Simulation summary

| Formula | Symmetry | Theory | Result |
|---|---|---|---|
| Ba5Hf2W2O15 | P-3m1 | HSE06 | theoretical least direct gap 4.64 eV |
| monoclinic Mg2O6SbY | C2/m, No. 12 | HSE06 | theoretical least direct gap 5.34 eV; theoretical band gap with spin-orbit coupling 5.21 eV |
| monoclinic Hg2O4W | C2/c, No. 15 | HSE06 | theoretical least direct gap 3.46 eV; theoretical band gap with spin-orbit coupling 3.26 eV; density 8.88 g/cm³; energy above competing phases 10 meV/atom |
| orthorhombic Ag2CuPSe3Te | Pmn2_1, No. 31 | r²SCAN | theoretical least direct gap 0.41 eV |